First-principles data

Calculations on a (100)-oriented surface of CdZr [P4/nmm] (d_slab = 9.2 Å) with DFT (PBEsol) yield a γ_surf of 1.55 J/m².

With DFT-LDA, we obtain for the (110) surface of Au2Ag7Ga2 [C2/m] (9.3 Å film) a N(E) within ~0.2 eV of E_F of 0.328 states/eV per atom.